Computed values

According to PBEsol ΔSCF on r²SCAN+rVV10 geometries, a surface Zr atom (bonded to 6 O, and to F of the adsorbate; 1.5 Å below the adsorbate-free surface's top heavy atom; one of 2 alike) beside reacted ClF3 (split into ClF (on O) and 2 × F (on Zr)) on monoclinic ZrO2(-111) hydroxylated to 4.5 bridged OH groups/nm² (surface coverage 0.75 nm⁻²) (remark: its lab check passed, but had no case like this; other products may be lower; less sure for a transition metal in a compound) has a core-level Zr 3d5/2 binding-energy shift (relative to the substrate's own line) of 0.13 eV.